Q: What does PBEsol on HSE06 geometries give for Hf on Al's site next to Y on Al's site in wurtzite AlN (P63mc) (charge -1, spin 1, about Cs symmetry, nucleus: Al with 4 N at 1.86 to 1.93 Å, 3.05 Å from the atom with the most spin) (remark: the isotropic part lacks core polarization)?
A: The a_iso(²⁷Al) is 18.8 MHz and the ²⁷Al anisotropic hyperfine constant b (A∥ = a + 2b) is 0.43 MHz.

Q: What does DFT-HSE06 give for an interstitial H atom next to an Al monovacancy (H_i–V_Al) in θ-aluminum(III) oxide (charge -1, spin 1/2, on the Al site with 4 O at a mean 1.77 Å, about Cs symmetry, nucleus: Al with 4 O at 1.75 to 1.80 Å, 3.13 Å from the atom with the most spin, mean of 2 alike) (remark: the isotropic part lacks core polarization)?
A: The a_iso(²⁷Al) is -1.10 MHz and the ²⁷Al anisotropic hyperfine constant b (A∥ = a + 2b) is 0.58 MHz.